Computed values

With DFT-LDA, we obtain for the tetragonal Y3Ru2Zn (110) surface (#123) (4.8 Å thick film) (remark: doubtful) a density of states within about 0.2 eV of the Fermi energy of 1.041 states/eV per atom.
With GGA-PBEsol, we obtain for Sn at the Bi position (Sn_Bi) in a sheet of Bi2In2Sb2Te9 (site fraction 1/4) a ΔE_sub of 0.10 eV.
As measured, Al2O3 (phase not stated) has a mean surface energy of 0.905 J/m² (face). Calculations on the monoclinic Al2O3 (001) surface (#15) (11.6 Å thick film) with r2SCAN meta-GGA yield a surface energy per unit area of 1.59 J m⁻².
Calculations on the tetragonal BSi2As (110) surface (#122) (9.0 Å thick film) with r2SCAN meta-GGA yield a calculated band gap of 0.00 eV.
With SCAN, we obtain for Pb at the Al position (Pb_Al) in Ti2AlC MAX phase (#194) (25% Pb doping) a density of states within about 0.4 eV of the Fermi energy of 0.370 states/eV per atom.
Calculations on triclinic MgBi4O8 (#2) with GGA-PBEsol yield an enthalpy of formation of -1.34 eV/atom.
With r²SCAN+rVV10, we obtain for the monoclinic Y2NiF8 (001) surface (#12) (8.6 Å thick film) a VBM depth below vacuum of 5.84 eV.
Calculations on neutral B at an interstitial site (B_i) in trigonal Ta2WSe4Te2 (#156) (supercell size: 36 atoms) with r2SCAN meta-GGA (remark: doubtful: the cells may differ in a second way, such as a distortion that only some of them made, so their differences needn't come from the stated change) yield a density of states within about 0.4 eV of the Fermi energy of 0.436 states/eV per atom.
With GGA-PBEsol, we obtain for BaMg4GeSi2 (P4/mmm) a density of states within about 0.4 eV of the Fermi energy of 0.186 states/eV per atom.
Calculations on tetragonal Co4Cu (#87) with GGA-PBEsol yield a lowest zone-centre optic mode frequency (negative when imaginary) of 196.6 cm^-1.
With DD-RSH-CAM, we obtain for Sb at the Te position (Sb_Te) (4-fold site) in triclinic Ca2NiTe4O10Cl2 (#2) (site fraction 1/8) (remark: doubtful) a calculated maximum bandgap in the neighbourhood of the Fermi energy of 2.463 eV.
With PBE0@PBE, we obtain for the monoclinic ordered Ga0.75Al0.25N (010) surface (#8) (6.3 Å thick film) an E_vac − E_CBM of 3.08 eV.